Computed values

HSE06 run on alpha-quartz SiO₂, C at the O position next to C at the Si position (C_O–C_Si), in its lowest form at each charge (remark: the supercell may bias an open shell's anisotropy; not checked against measurements) finished: hydrostatic strain-induced shift in formation energy for charge state q = +1 at ΔV/V = -1.5%, with E_F at the valence band maximum = -88 meV, hydrostatic strain-induced shift in formation energy for charge state q = +1 at ΔV/V = +1.5%, with E_F at the valence band maximum = 107 meV, formation enthalpy change of the defect in charge state +1 with -2% equibiaxial strain in the (001) plane, Fermi energy at the valence-band edge = -384 meV, formation enthalpy change of the defect in charge state +1 with +2% equibiaxial strain in the (001) plane, Fermi energy at the valence-band edge = 504 meV, formation energy at -1% strain under [100] uniaxial stress relative to the unstrained crystal, charge state +1, energetically most favourable orientation, Fermi level at the valence band maximum = -163 meV, formation energy at +1% strain under [100] uniaxial stress relative to the unstrained crystal, charge state +1, energetically most favourable orientation, Fermi level at the valence band maximum = 80 meV
HSE06 run on alpha-Al2O3 (R-3c), Ga on Al's site next to interstitial O, in its lowest form at each charge (remark: not checked against measurements) finished: ΔE_f (q = 0) at a hydrostatic volume change ΔV/V_0 = -1.5% = 261 meV, ΔE_f (q = 0) at a hydrostatic volume change ΔV/V_0 = +1.5% = -253 meV, E_form(ε_biax = -2%) − E_form(ε_biax = 0), (001) plane, q = 0 = 610 meV, E_form(ε_biax = +2%) − E_form(ε_biax = 0), (001) plane, q = 0 = -631 meV, formation energy at -1% strain under [100] uniaxial stress relative to the unstrained crystal, charge state 0, energetically most favourable orientation = 73 meV, formation energy at +1% strain under [100] uniaxial stress relative to the unstrained crystal, charge state 0, energetically most favourable orientation = -147 meV
HSE06 run on monoclinic HfO₂ (P2₁/c), Nb at the Hf position next to interstitial O (Nb_Hf–Oᵢ), in its lowest form at each charge (remark: not checked against measurements) finished: hydrostatic strain-induced shift in formation energy for charge state q = -1 at ΔV/V = -1.5%, with E_F at the valence band maximum = -30 meV, hydrostatic strain-induced shift in formation energy for charge state q = -1 at ΔV/V = +1.5%, with E_F at the valence band maximum = 54 meV, formation enthalpy change of the defect in charge state -1 with -2% equibiaxial strain in the (001) plane, Fermi energy at the valence-band edge = -139 meV, formation enthalpy change of the defect in charge state -1 with +2% equibiaxial strain in the (001) plane, Fermi energy at the valence-band edge = 175 meV, formation energy relative to the unstrained crystal at -1% strain under [100] uniaxial stress, charge -1, Fermi energy at the valence band edge = -53 meV, formation energy relative to the unstrained crystal at +1% strain under [100] uniaxial stress, charge -1, Fermi energy at the valence band edge = 63 meV
HSE06 run on beta-Ga₂O₃, Ca at the Ga position next to Zn at the Ga position (Ca_Ga–Zn_Ga), in its lowest form at each charge (remark: the pair may not be bound; not checked against measurements) finished: hydrostatic strain-induced shift in formation energy for charge state q = -2 at ΔV/V = -1.5%, with E_F at the valence band maximum = 280 meV, hydrostatic strain-induced shift in formation energy for charge state q = -2 at ΔV/V = +1.5%, with E_F at the valence band maximum = -281 meV, formation enthalpy change of the defect in charge state -2 with -2% equibiaxial strain in the (001) plane, Fermi energy at the valence-band edge = 532 meV, formation enthalpy change of the defect in charge state -2 with +2% equibiaxial strain in the (001) plane, Fermi energy at the valence-band edge = -770 meV, formation energy relative to the unstrained crystal at -1% strain under [100] uniaxial stress, charge -2, Fermi energy at the valence band edge = 61 meV, formation energy relative to the unstrained crystal at +1% strain under [100] uniaxial stress, charge -2, Fermi energy at the valence band edge = -65 meV
HSE06 run on zinc-blende InP, Be at the In position next to O at the P position (Be_In–O_P), in its lowest form at each charge finished: ΔE_f (q = 0) at a hydrostatic volume change ΔV/V_0 = -1.5% = -208 meV, ΔE_f (q = 0) at a hydrostatic volume change ΔV/V_0 = +1.5% = 196 meV, ΔE_f at -2% biaxial strain in the (001) plane, lowest-energy defect orientation, q = 0 = -273 meV, ΔE_f at +2% biaxial strain in the (001) plane, lowest-energy defect orientation, q = 0 = 230 meV, formation energy at -1% strain under [110] uniaxial stress relative to the unstrained crystal, charge state 0, energetically most favourable orientation = -107 meV, formation energy at +1% strain under [110] uniaxial stress relative to the unstrained crystal, charge state 0, energetically most favourable orientation = 14 meV